Calculated properties

## gaseous InF, name: indium monofluoride
ωB97M-V//ωB97X-D3(BJ) results
In 5s share of the orbital emptied by vertical ionization: 62 %
F 2p share of the orbital emptied by vertical ionization: 27 %
In 5p share of the orbital emptied by vertical ionization: 8 %
root-mean-square radius of the orbital emptied by vertical ionization: 1.8 Å

## amorphous indium gallium zinc oxide with an atomic ratio of In:Ga:Zn = 3:1:2, H atom (neighbours In at 1.81 Å (which has 4 O), In at 2.28 Å (5 O), In at 2.43 Å (5 O); nearest O at 2.48 and 2.73 Å) at an O vacancy holding two H (charge +2; as one H on metal and a hydroxyl; the missing O was bonded to 4 In; nearest metals In at 2.0 Å, In at 2.2 Å, In at 2.3 Å, In at 2.5 Å and Ga at 3.5 Å)
LAK on r2SCAN geometries results
remark: such values missed their lab check, which had only other elements; a learned potential made the glass; includes a lasting rearrangement of the glass
quadrupole coupling C_Q of ²H: 0.047 MHz
field-gradient asymmetry η: 0.21

## the reaction SiH2F* → SiHF* + H* on Si-terminated NiSi2(111)
optB88-vdW//rev-vdW-DF2 results
remark: the same calculation in rev-vdW-DF2 missed its lab check
activation barrier from the adsorbed reactant: 0.74 eV

## lone Hf atom on a substrate-free pristine GaS single layer
HSE06+rVV10 on r2SCAN+rVV10 geometries results
remark: the same calculation in r2SCAN+rVV10 missed its lab check; may not be converged; a lower state that displaces an atom of the sheet isn't counted
binding energy (at its deepest site, against the free atom, positive if bound): 2.79 eV

## adsorbed WF6 on the clean (001) surface of C54-TiSi2, molecular adsorbate, areal density 0.64 nm⁻²
r2SCAN+rVV10 results
remark: not checked against measurements; the thin slab distorts; the surface is metastable, as it has a lower form; at best metastable, as a reacted form is lower in r2SCAN+rVV10
adsorption energy (negative if bound): -3.15 eV

## monoclinic HfO2 (P21/c), rhodium interstitial defect (Rh_i), charge +1, atom: Rh with 4 O at 2.04 Å and 2 Hf at 2.51 Å, part of the defect
r2SCAN ΔSCF results
remark: such values missed their lab check, which had only other elements
core-level Rh 3d binding-energy shift (relative to Rh on Hf's site at charge -1): -1.29 eV
initial-state part of the Rh 3d shift (relative to Rh on Hf's site at charge -1): -1.16 eV
final-state (screening) part of the Rh 3d shift (relative to Rh on Hf's site at charge -1): -0.13 eV

## amorphous Si36O75H6 cell representing SiO2 with one OH per six silicon atoms, reaction Si-OH + NH3 → Si-NH2 + H2O of one molecule with one Si-OH bond, at one 1.61 Å bond picked for a low transition state, with the attacked Si bonded to 4 O, and the leaving O to 1 H and 1 Si at an angle of 131° to the bond, at the transition state
r2SCAN+rVV10 results
remark: the glass is a bond-switching model; other bonds change too; the highest of 2 saddles
imaginary wavenumber with the rest of the glass held still: 97 cm-1
distance from the attacked Si to the leaving O: 2.86 Å
distance from the attacked Si to the molecule's N: 1.78 Å
distance from the molecule's N to the transferred H: 1.26 Å
distance from the leaving O to the transferred H: 1.21 Å

## the gas-phase reaction TaH5 + H2O → TaH4(OH) + H2
CCSD(T)//PBE0-D3(BJ) results
remark: not checked against measurements
reaction enthalpy at 298 K: -203.5 kJ/mol

## Σ3 (11-1)/(-1-15) [1-10] asymmetric tilt grain boundary in iridium, fcc phase
PBEsol + Landauer transport results
remark: the same calculation in r2SCAN missed its lab check
specific resistance: 0.497 fΩ m²
mean electron reflection probability (incident from the (11-1) grain): 47.8 %
mean electron reflection probability (incident from the (-1-15) grain): 51.4 %
Landauer conductance per area: 0.9980 ×10¹⁵ S/m²

## HfSiO4 (I41/amd), As on O's site
G₀W₀@r2SCAN + r2SCAN relaxation energies results
remark: a charge may not be stable; the host's gap may be too narrow; not converged with the cell's size; not checked against measurements
transition level above valence band (+2/+1): 3.06 eV

## Ta-doped In2O3 (Ia-3, 6.25% of In sites substituted, 1.9×10²¹ cm⁻³), r2SCAN cell dimensions of the dopant-free crystal, periodic neutral dopants on 6-coordinate sites with O ligands, local point group 2, spin-orbit effects excluded
TASK on r2SCAN geometries results
remark: not checked against measurements; another form is close in energy, and other methods may prefer it; its carriers just fill a band of the ordered array, and might be free in a random alloy
shift on doping of the lowest level into which the valence band edge splits: -0.225 eV
spectral weight of the lowest level into which the valence band edge splits: 51 %
shift on doping of the second-lowest level into which the valence band edge splits: -0.104 eV
spectral weight of the second-lowest level into which the valence band edge splits: 27 %

## zinc-blende GaP, gallium interstitial (Ga_i), ground-state configuration in each charge state
DD-r2SCAN results
remark: not checked against measurements
relaxation volume (charge +2, Fermi level at the valence band top): 21.8 Å³
relaxation volume (charge +2, Fermi level at the conduction band bottom): 16.1 Å³
slope of the formation energy with tensile biaxial strain in the (001) plane (charge +2, Fermi level at the valence band top): -141 meV/%
slope of the formation energy with tensile strain under uniaxial stress along [110] (charge +2, Fermi level at the valence band top): -69 meV/%

## interstitial Ru in amorphous SiBCN containing 8% H, in charge state +1, mean value across supercells
DFT (r2SCAN) results
remark: not checked against measurements; the glass is a bond-switching model; the guest binds to a flaw of the glass in some cells; charge or spin leaves the guest in some cells; an electronic state is unsure
barrier to migrate 10 Å from its lowest site: 3.19 eV

## ZrSi2-type LuGe2, geometry optimized at the r²SCAN level, axis convention c < a < b
r2SCAN + spin-orbit coupling results
product ρλ of resistivity and mean free path (constant mean free path, along a): 12.3 ×10⁻¹⁶ Ω m²
product ρλ of resistivity and mean free path (constant mean free path, along b): 23.2 ×10⁻¹⁶ Ω m²
product ρλ of resistivity and mean free path (constant mean free path, along c): 9.53 ×10⁻¹⁶ Ω m²
product ρλ of resistivity and mean free path (constant mean free path, from the conductivity's mean over directions): 13.1 ×10⁻¹⁶ Ω m²

## polar orthorhombic (Pca21) ZrO2 with Ca on 3.12% of the cation sites and compensating vacancies on 1.56% of the O sites, film orientation (111), biaxial strain +3%, one Zr31CaO63 SQS, switching path: uniform, polar ↔ spacer layer swap
r2SCAN+rVV10 results
remark: not checked against measurements
switching barrier: 15.7 meV per formula unit
energy of the reversed state relative to the start, with the dopants left in place: 9.2 meV per formula unit
spontaneous polarization (half the charge switched along c): 38.9 μC/cm²
spontaneous polarization (normal to the film): 21.8 μC/cm²

## amorphous In-Ga-Zn oxide (In:Ga:Zn = 5:1:3), O atom (bonded to 2 In and 2 Zn; 3.51 Å from the defect) at interstitial H (charge -1; as a hydroxyl; nearest metals Zn at 2.4 Å, Zn at 2.4 Å, In at 2.7 Å, In at 2.7 Å and Ga at 2.7 Å)
DFT (r2SCAN) results
remark: not checked against measurements; a learned potential made the glass; it may ionize in a larger cell; metals trap two of the electrons, and in HSE06 such forms are almost never as stable as charge +1; without the cell's charged background, about 0.2 eV higher per unit of positive charge; with the core hole its sign may differ
initial-state O 1s binding-energy shift (relative to its element's mean in the defect-free film): -0.26 eV
initial-state O 1s binding-energy shift (relative to the same atom without the defect): 0.06 eV

## ZrOBr⁻ + Br dissociation channel of isolated ZrOBr2⁻
ωB97M-V//ωB97X-D3(BJ) results
remark: not checked against measurements; spin-contaminated
dissociation energy at 0 K: 4.93 eV

## metathesis reaction MoO2I2 + SiH2Cl2 → MoH(O)2I + SiHCl2I in the gas phase
ωB97X-D3(BJ) results
Mo-H distance (new bond in the first product): 1.70 Å
Mo-H Mayer bond order (new bond in the first product): 0.93
Hirshfeld charge on the Mo in the first product: 0.79 e
Si-I distance (new bond in the second product): 2.40 Å
Si-I Mayer bond order (new bond in the second product): 1.21
Hirshfeld charge on the Si in the second product: 0.30 e

## (2×1)-reconstructed Si0.5Ge0.5(100) with each dimer atom capped by a single H, C atom (in C12H15Ru; bonded to H and 2 C; one of 3 alike) of reacted (benzene)(1,3-cyclohexadiene)ruthenium (turned into C12H15Ru (with H from the slab, on Si)), coverage 0.82 × 10¹⁴ cm⁻²
r2SCAN ΔSCF on r2SCAN+rVV10 geometries results
remark: not checked against measurements; one random arrangement of the alloy; other products may be lower
initial-state part of the C 1s shift (relative to C bonded to H, 2 C and Ru in gaseous Ru(C6H6)(chd), 1.41, 1.42 and 2.24 Å from its heavy neighbours): 0.67 eV

## cubic ScCu4Sn (F-43m), relaxed using the r2SCAN functional
hybrid DFT (HSE06) results
remark: the lattice has imaginary phonons at 295 K in one or more functionals
mean Fermi velocity: 4.89 ×10⁵ m/s

## the gas-phase ion-pair formation e⁻ + Co(CO)(NO)(OH2) → Co(NO)(OH2)⁻ (as loosely held pieces) + CO⁺ + e⁻
r2SCAN-D4//ωB97X-D3(BJ) results
remark: not checked against measurements
thermochemical threshold energy at 0 K: 15.37 eV

## H-covered Si(001)-2×1, strained by −1.5% in its plane, reaction H* + H* → H2(g) (recombinative desorption) with one atom from each of two neighbouring top atoms that aren't dimerised (SiH-H and SiH-H), 2.29 nm² surface cell
ωB97M-V//r2SCAN+rVV10 results
remark: not checked against measurements
reaction energy (to the separated products): 0.30 eV
reaction energy (to the adsorbed products, before desorption): 0.24 eV
desorption energy of the gaseous product: 0.05 eV

## the third transition state in the aqueous cleavage of the Si-Si bond of Si(OH)-Si at a corner of a ten-atom cage cut from silicon and capped with H, as on a (111) face (a cluster model of silicon) by HF, 3 further explicit waters, etchant at 1 mol/L, associative path; at this point: 2 H transfers
ωB97M-V/SMD//B3LYP-D4 results
intrinsic atomic orbital charge on the central Si: 1.15 e
intrinsic atomic orbital charge on the leaving Si: -0.15 e

## 4H-SiC, silicon-site silver (Ag_Si), at the h site of Si, total magnetic moment 2 μ_B for q = -1 and 1 μ_B for q = -2
DFT (r2SCAN) results
remark: the spin is unsure; such values missed their lab check
relaxation energy (charge -1, from the geometry of charge -2): 0.24 eV
Huang Rhys factor (charge -1, from the geometry of charge -2): 3.6
effective phonon energy (charge -1, along the -1/-2 configuration coordinate): 53 meV
relaxation energy (charge -2, from the geometry of charge -1): 0.24 eV
Huang Rhys factor (charge -2, from the geometry of charge -1): 3.5
effective phonon energy (charge -2, along the -1/-2 configuration coordinate): 55 meV

## amorphous In-Ga-Zn oxide (In:Ga:Zn = 1:3:6), In atom (neighbours O at 2.09, 2.09, 2.13, 2.23 and 2.40 Å; nearest metal Zn at 3.02 Å; 5.68 Å from the defect) at an O vacancy (charge +1; the missing O was bonded to 1 Ga and 2 Zn; nearest metals Zn at 1.8 Å, Ga at 1.8 Å, Ga at 2.8 Å, Zn at 2.9 Å and Zn at 3.4 Å)
LAK on r2SCAN geometries results
remark: a learned potential made the glass; it may ionize in a larger cell; this form is never the stable one in HSE06
net s spin on the atom (in its PAW sphere): 0.002 electrons
net p spin on the atom (in its PAW sphere): 0.000 electrons
net d spin on the atom (in its PAW sphere): 0.000 electrons

## Cu2O(100) with a bridging OH density of 5.6 nm⁻², as a model of the native oxide on Cu, reaction Mo(C6H6)2 → Mo(C6H6)* + C6H6, 1.43 nm² slab cell, gas phase at 10 Pa
transition-state theory on r2SCAN+rVV10 results
remark: this method missed its lab check on sticking probabilities; a higher saddle may lie on the way; a lower path may exist; a structure isn't fully relaxed; an unconfirmed saddle; its electronic state is in doubt; with estimated vibrations
log10 of the reaction probability per collision (250 °C): -10.7

## anatase-type TiO2 containing 1 oxygen vacancy and 1 Ti-site Ca for every 8 formula units, stress-free Cm phase, most stable arrangement tested, ideal anatase frame with a ≤ b
DFT (LDA) results
remark: not checked against measurements; the anatase cell is probably only metastable; includes local shifts around the defects
mean polar displacement of Ti along a: 0.000 Å
mean polar displacement of Ti along b: 0.029 Å
mean polar displacement of Ti along c: 0.008 Å

## perovskite BaZrO3 with 4 Ca for Ba in 8 formula units, one quasi-random cell, stress-free, space group Pm, pseudocubic axes a ≤ b ≤ c, single domain at 0 K and fixed strain
DFT-PBEsol results
remark: the same calculation in r2SCAN+rVV10 missed its lab check; the perovskite cell's tilts and polarity may come from its cation order; the cell is polar, so this may be a frozen ferroelectric's response
mean static permittivity: 45.3
static permittivity along a: 42.6
static permittivity along b: 54.3
static permittivity along c: 39.0

## amorphous In-Ga-Zn oxide (In:Ga:Zn = 2:3:1), O atom (bonded to 3 In; 3.07 Å from the defect) at an O vacancy holding one H (charge -1; as H on metal; the missing O was bonded to 1 In and 2 Ga; nearest metals Ga at 1.6 Å, Ga at 2.2 Å, In at 2.5 Å, Ga at 2.7 Å and Ga at 3.5 Å)
DFT (r2SCAN) results
remark: such values missed their lab check; a learned potential made the glass; it may ionize in a larger cell; metals trap two of the electrons, and in HSE06 such forms are almost never as stable as charge +1
quadrupole coupling C_Q of ¹⁷O: 3.02 MHz
field-gradient asymmetry η: 0.31

## V_O+2Cl near the interface of a-SiO2 on a-InGaZnO4 (model 2), 0.5 Å into the a-InGaZnO4 from interface 1
HISS results
remark: one site in one model; includes a wider rearrangement of the stack; a lower structure may be missing; not checked against measurements
passivation reaction energy (negative if exothermic) exchanging atoms with Cl2 molecules (Fermi level at mid-gap of amorphous InGaZnO4): -1.04 eV
passivation reaction energy (negative if exothermic) from 2 HCl, releasing H2 (Fermi level at mid-gap of amorphous InGaZnO4): 1.00 eV

## F_i in a-In-Ga-Zn-O (In:Ga:Zn = 2:2:1), fluoride when the charge is -1, F bridging Zn, In and In at 1.99, 2.20 and 2.41 Å respectively, Fermi level at the CB minimum, chemical potential set by ½F2
HISS results
remark: a learned potential made the glass; not checked against measurements; one site in one model
formation energy (charge -1): -3.55 eV

## α-cristobalite SiO2(101) with 4.9 single silanols per nm², reaction O-Mo(NMe2)3* + H2O → O-Mo(NMe2)2(OH)* + HNMe2 (co-reactant's ligand exchange; following O-H* + Mo(NMe2)4 → O-Mo(NMe2)3* + HNMe2; the grafted Mo is bonded to one O of the surface), 1.63 nm² cell
ωB97M-V//r2SCAN+rVV10 with a CCSD(T) cluster correction results
remark: r2SCAN+rVV10 missed its lab check on barriers; a lower path may exist
activation barrier (from the adsorbed state): 0.26 eV
transition-state energy (relative to the separated reactants): -0.32 eV